Simulation summary

Formula; Symmetry; Case; Functional; Remark; Result
Mo; Im-3m; interstitial-interstitial H–O complex, 108-site supercell; RPBE on rescaled r²SCAN geometries; not checked against measurements; binding energy of the lowest-energy configuration found (positive = attractive) 0.229 eV
Ru; P63/mmc; O_i–P_Ru defect pair, 96-site supercell, 1.66 Å apart, sharing no host neighbours, O beside 3 Ru; PBEsol on rescaled r²SCAN geometries; not checked against measurements; E_bind (> 0 attractive, < 0 repulsive) 1.380 eV
Cu; Fm-3m; Co-P complex formed by replacing two Cu atoms with one Co and one P, 108-site supercell, 3.59 Å apart, on lattice sites 3.57 Å apart, sharing 4 host neighbours; RPBE on rescaled r²SCAN geometries; the same calculation in r2SCAN missed its lab check on indium's pairs in Cu and Ag; E_bind (> 0 attractive, < 0 repulsive) -0.031 eV